First-principles data

- InGaZnO4 quenched into the amorphous state at 270 K ps⁻¹, O atom (neighbours Ga at 1.78 Å (which has 4 O), Zn at 1.89 Å (4 O), Zn at 1.96 Å (6 O); 3.32 Å from the defect) at an O vacancy (charge +2; the missing O was bonded to 1 Ga and 2 Zn; nearest metals Ga at 2.0 Å, Ga at 3.0 Å, Zn at 3.0 Å, Zn at 3.0 Å and Ga at 3.1 Å): HSE06 on r2SCAN geometries (remark: such values missed their lab check; a learned potential made the glass; includes a lasting rearrangement of the glass) quadrupole coupling C_Q of ¹⁷O 5.85 MHz, field-gradient asymmetry η 0.26